Calculated properties

According to r²SCAN, P-4m2 Si3Ge with 1.9×10²⁰ Te atoms/cm³ occupying 1.56% of the Ge positions (ordered alloy, periodic array of neutral dopants, at the undoped r2SCAN lattice) (remark: not checked against measurements) has a mean linear lattice strain if the cell were freed of 0.052 %, a lattice strain along c if the cell were freed of 0.142 %, a lattice strain perpendicular to c if the cell were freed of 0.007 %, a linear lattice strain per dopant density of 2.77 Å³ and a computed change in the band gap from the dopants' lattice strain alone of -0.003 eV. According to r2SCAN+rVV10, a surface Ir atom (bonded to O and 9 Ir, and to Ti of the adsorbate; 1.2 Å below the adsorbate-free surface's top heavy atom; one of 2 alike) beside reacted TiI4 (split into I3Ti (on Ir and O) and I (on Ir)) on Ir(111) slab with a p(2×2) array of O adatoms in threefold fcc positions (¼ monolayer) (coverage 0.98 per nm²) (remark: other products may be lower) has a bond length Ir-O of 2.07 Å, a shortest bond length Ir-Ir of 2.68 Å, a longest bond length Ir-Ir of 2.80 Å and a bond length Ir-Ti (to the adsorbate) of 2.64 Å. At the ωB97M-V//ωB97X-D3(BJ) level, the gas-phase protolysis Ni(CH2CHCH2)Cp + H2O2 → Ni(OOH)Cp + CH3CHCH2 (remark: this method missed its lab check on activation energies; part of the path wasn't followed, so the barrier may be higher) shows an activation enthalpy at 298 K (from separated reactants, singlet path) of 60.8 kJ/mol. According to ωB97X-D3(BJ), the gas-phase oxidative addition Ir(EtCp)(CO) + NH3 → IrH(EtCp)(NH2)(CO) has a Hirshfeld charge on the Ir in the product of 0.17 e. According to rev-vdW-DF2//r2SCAN+rVV10, the reaction O-H* + SiH3(NsBu2) → O-SiH3* + HNsBu2 (first ligand exchange; NsBu2 = di-sec-butylamido) on amorphous SiO2 surface with 4.1 OH groups per square nanometer (1.45 nm² cell) (remark: not checked against measurements; one patch of a glass that a learned potential made) has an adsorption energy before reaction (negative if bound) of -1.04 eV, a reaction energy (from the separated reactants to the separated products) of -0.66 eV, a reaction energy (from the separated reactants to the separated products, at the best site found) of -0.79 eV, a reaction energy (from the separated reactants to the adsorbed products, before desorption) of -1.29 eV and a desorption energy of the gaseous product of 0.63 eV. At the r²SCAN level, an O atom (bonded to 2 In and 2 Zn; 2.88 Å from the defect) at an O vacancy holding one H (charge +1; as H on metal; the missing O was bonded to 2 In and 2 Zn; nearest metals In at 1.9 Å, Zn at 2.0 Å, Zn at 2.2 Å, In at 3.0 Å and Ga at 3.0 Å) in amorphous oxide with a metal composition of In:Ga:Zn = 1:1:4 (remark: such values missed their lab check; a learned potential made the glass) shows a quadrupole coupling C_Q of ¹⁷O of 2.02 MHz and a field-gradient asymmetry η of 0.66. According to HSE06, a gallium-for-zirconium substitution next to a carbon-for-oxygen substitution in monoclinic ZrO2 (P2_1/c, No. 14) (charge 0, spin 1/2, on the O site with 3 Zr at a mean 2.09 Å, about C1 symmetry, nucleus: Zr with 7 O at 2.04 to 2.35 Å, 3.32 Å from the atom with the most spin) (remark: this charge is never the stable one; the isotropic part is numerically unsure by about 3 MHz; the isotropic part lacks core polarization) has an isotropic ⁹¹Zr hyperfine coupling a of -8.32 MHz. At the HSE06 on r2SCAN geometries level, AlP (F-43m) with Mg on 3.12% of the Al sites (7.6×10²⁰ cm⁻³) (periodic array of neutral dopants, at the undoped r2SCAN lattice, no spin-orbit coupling) (remark: this method missed its lab check) shows a computed change in the band gap (undoped host with as many holes in jellium) of 0.005 eV, an optical effective mass (undoped host with as many holes in jellium) of 0.613 m_e and a unscreened plasma energy (undoped host with as many holes in jellium) of 1.31 eV. At the HSE06 level, a Si vacancy near the interface of SiO2 on the polar faces of 4H-SiC (model 3) (3.2 Å into the 4H-SiC from interface 1, the Si face, (0001), of 4H-SiC against SiO2, at a site bonded to 4 C) (remark: one site in one model; the defect moves or rebonds away from this site; a broken-symmetry spin state; this method missed its lab check) shows an effective correlation energy U (charge +1) of 0.67 eV, an effective correlation energy U (charge 0) of 0.05 eV and an effective correlation energy U (charge -1) of 0.12 eV. According to r2SCAN with a full core hole, an O atom (neighbours In at 2.08 Å (which has 5 O), Ga at 2.11 Å (5 O), In at 2.14 Å (5 O), Zn at 2.14 Å (4 O); 2.79 Å from the defect) at an O vacancy (charge +2; the missing O was bonded to 1 In, 1 Ga and 1 Zn; nearest metals Zn at 2.3 Å, In at 2.4 Å, Ga at 2.6 Å, In at 3.0 Å and In at 3.2 Å) in amorphous oxide with a metal composition of In:Ga:Zn = 2:3:1 (1 eV broadening, energy scale calibrated to ZnO's measured peak) (remark: not checked against measurements; a learned potential made the glass; includes a lasting rearrangement of the glass) has a peak cross-section of the O K-edge absorption (1st of 2 peaks) of 0.78 Mb and a peak cross-section of the O K-edge absorption (2nd of 2 peaks) of 0.99 Mb. According to transition-state theory on ωB97M-V//r2SCAN+rVV10, the reaction H(g) + CH3* → CH4(g) (abstraction by a radical) at a surface C atom on otherwise H-covered diamond(111) (a neighbouring C bears H, 0.88 nm² cell) (remark: r2SCAN+rVV10 missed its lab check on barriers) has a log10 of the rate of crossing the barrier in s⁻¹ (from the gas at 1 Torr, per free site, 700 °C) of -1.9, a log10 of the rate of crossing the barrier in s⁻¹ (from the gas at 1 Torr, per free site, 900 °C) of -0.6 and a log10 of the rate of crossing the barrier in s⁻¹ (from the gas at 1 Torr, per free site, 1100 °C) of 0.3. At the r²SCAN level, an In atom (bonded to 5 O; 3.64 Å from the defect) at an O vacancy holding two H (charge +2; as one H on metal and a hydroxyl; the missing O was bonded to 2 Ga and 1 Zn; nearest metals Ga at 1.6 Å, Zn at 2.7 Å, Ga at 2.8 Å, Ga at 2.8 Å and Ga at 3.1 Å) in amorphous oxide with a metal composition of In:Ga:Zn = 1:2:1 (remark: not checked against measurements; a learned potential made the glass; without the cell's charged background, about 0.2 eV higher per unit of positive charge; with the core hole its sign may differ) shows an initial-state In 1s binding-energy shift (relative to its element's mean in the defect-free film) of -0.33 eV and an initial-state In 1s binding-energy shift (relative to the same atom without the defect) of 0.09 eV. At the r²SCAN level, Nb_Si at the Si core of the vacancy-type Frank partial dislocation in SiC (P6_3mc, No. 186) (4H polytype, Burgers vector 1/4[0001], line along ⟨11-20⟩, fault plane (0001), lowest core structure found, one defect per 12.3 Å of line) shows a distance from Nb to its nearest atom (at the core, charge +1) of 2.06 Å, a Löwdin charge of Nb (at the core, charge +1) of 1.22 e, a distance of its best site from the core's centre (charge +1) of 2.0 Å and an excess Voronoi volume of its best site in the clean core (charge +1) of 13.7 %. According to PBEsol, a 2-atom Bi cluster on θ-TaN(0001) with a full layer of NH in the sites of the next N (lowest flat-lying form) (remark: an idealized termination) has a shortest Bi-Bi distance within the cluster of 2.66 Å, a shortest distance to a surface H atom of 2.71 Å, a net Bader charge on the cluster of -0.09 e, a net Hirshfeld spin moment on the cluster of 0.0 μB and an adhesion energy against the free cluster frozen in this shape (positive if bound) of 0.31 eV. At the PBEsol level, diffusion of the interstitial O along the coincidence interface of NiAl(110) with Ta-terminated WC-type TaN(0001) (matched at 13:20 surface cells, rotated by 16.1°, TaN strained by 1.5% and -0.6%) (remark: the same calculation in r2SCAN missed its lab check; an idealized interface) shows a segregation energy from the same defect in bulk NiAl (negative if bound) of -2.48 eV. According to HSE06 ΔSCF on r2SCAN+rVV10 geometries, a C atom (in C9H17N2Zr; bonded to 3 H and N; one of 4 alike) of the adsorbed product of the step Si-H* + ZrCp(NMe2)3 → Si-Zr(C5H5)(NMe2)2* + HNMe2 on Si(100)-(2×1), with one H on each dimer atom (coverage 0.85 per nm²) (remark: its lab check passed, but had no case like this; the product may have lower forms) has a core-level C 1s binding energy (from the vacuum level of the adsorbate-free surface, calibrated to one measured line) of 290.56 eV.